Calculated properties

We ran PBEsol+SOC on NpPd3 (P63/mmc) and found that its net magnetization is 0.73 μ_B/atom.